First-principles data

cubic Al8SbAs7 (F-43m, No. 216), Be(Al) defect, an ordered alloy, on the 16e site with 3 As + 1 Sb neighbours at a mean 2.49 Å
functional: r2SCAN
distance from the Be atom to its nearest neighbour, As (charge -1): 2.30 Å
displacement of the Be atom from the lattice site (charge -1): 0.02 Å